First-principles data

compound  symmetry  case  functional  remark  result
lanthanum bismuth nitride La₇Bi₃N₂  Cmmm  (100) surface plane, 7.7 Å thick  BEEF-vdW  -  work function 2.96 eV
BaSe3  Pc  neutral Se vacancy (site 1 of 3), 32-atom cell, Se-rich  DFT-HSE06  doubtful: it includes the strain energy of another functional's geometry  E_f 0.35 eV
PtZnIn  F-43m  -  HSE12s+SOC  -  computed band gap 0.00 eV
BaGeN₂  I-42d  -  DFT-PBEsol  -  strong-absorption onset (α = 10 μm⁻¹) 3.224 eV; reflectivity at 589 nm 22.50 %; n(589 nm) 2.805; k (589 nm) 0.000; n(193 nm) 2.276; k (193 nm) 1.518
La-Rh-Au-Ga compound La₂Rh₃AuGa₄  P-4m2  neutral Ga vacancy (site 1 of 3), supercell size: 30 atoms  DFT-r2SCAN  -  density of states N(E) averaged over approximately EF ± 0.4 eV 0.610 states/eV per atom
zirconium tantalum niobium nitride ZrTa₄Nb₃N₈  P3m1  C-for-N substitution (site 7 of 8), 4.17% C doping  WC  -  density of states N(E) averaged over approximately EF ± 0.4 eV 0.279 states/eV per atom
K4AgAuP2  C2/m  neutral Ag vacancy, 32-atom cell  DFT-r2SCAN  -  net spin magnetic moment per cell 1 μB; max. atomic spin moment ms 0.222 μB
scandium rhodium germanide Sc₄Rh₇Ge₆  Im-3m  -  DFT-r2SCAN  -  density of states N(E) averaged over approximately EF ± 0.4 eV 0.411 states/eV per atom
Co-Ni-Pt-Cu compound Co₄Ni₂Pt₃Cu  Cm  -  DFT-PBEsol  -  formation enthalpy -0.01 eV/atom
NiO₆SrTe  P312  neutral Sr self-interstitial, supercell size: 27 atoms  optB86b-vdW  -  net spin magnetic moment per cell 2 μB; max. atomic spin moment ms 0.680 μB
molybdenum tungsten antimonide MoWSb₃  Cm  -  DFT-r2SCAN  -  formation enthalpy 0.15 eV/atom
Ba-Mg-Bi compound BaMg₂Bi₂  I4/mmm  (101) surface plane, 8.8 Å thick  DFT-HSE06  -  E_vac − E_CBM 3.33 eV
Cr-Ga compound Cr₄Ga  I4/m  (100) surface plane, 9.5 Å thick  DFT-PBEsol  doubtful  γ_surf 2.91 J/m2
NbPd  -  (100) film, about 9 Å thick (on the ordered crystal's own axes), with Hf for the outermost Nb  DFT-PBEsol  -  density of states N(E) averaged over approximately EF ± 0.2 eV 0.688 states/eV per atom
strontium titanium oxide SrTiO₃  Imma  N-for-O substitution (5-fold site), 16.7% N doping  DFT-r2SCAN  -  cell length a 5.542 Å; unit-cell edge length b 7.925 Å; c-axis length 5.554 Å; mean dopant–neighbour distance over the 2 closest atoms 2.001 Å; change in average atomic volume 2.329 %
scheelite-type LuVO4  I41/a  (101) surface, 9.0 Å film  HISS  doubtful: it includes the strain energy of another functional's geometry  γ_surf 1.04 J/m2